Calculated properties

Crystal, Symmetry, System, Functional, Uniaxial stress σ (positive in tension) [GPa]
trigonal Ga₆TeSe₂S₃, "P3m1, No. 156", "uniaxial ε_[1-100] = +1.5%, ε⊥ = 0", BEEF-vdW, 1.188